Simulation summary

According to r2SCAN+rVV10, H₂O adsorbed at the fluorinated (0001) face of α-Al₂O₃, 15.3 bridging F per square nanometre (non-dissociative adsorption, θ = 0.73 nm⁻²) has a shortest non-bonded adsorbate O to surface Al distance of 3.20 Å and a largest Δd(O-H) on adsorption of 0.001 Å.